Computed values

* Al2Pt [Fm-3m, No. 225], substitutional Pt on the Al sublattice paired with a single Al vacancy: r²SCAN (remark: this method missed its lab check on diffusion in compounds; its lowest form is 2 × Al vacancy plus Pt interstitial) effective defect formation energy in the stoichiometric compound at 300 °C 3.96 eV
* Si vacancy in the terminating Si layer of C54-structured TiSi2(111), ideal cut, with a the shortest axis and c the longest: r²SCAN (remark: not checked against measurements; another, rearranged cut of this plane is lower) E_f^eff at 300 °C (relative to stoichiometric bulk) 0.52 eV
* the Mo vacancy on Mo/Si-terminated A15 Mo3Si(211), ideal cut, lowest-energy termination: RPBE (remark: not checked against measurements; this ideal face wouldn't be stable in equilibrium) E_f^eff at 300 °C (relative to stoichiometric bulk) 0.50 eV
* RhSi [P213], Si vacancy: GGA-PBEsol (remark: the same calculation in r2SCAN missed its lab check on diffusion in compounds) effective defect formation energy in the stoichiometric compound at 300 °C 1.32 eV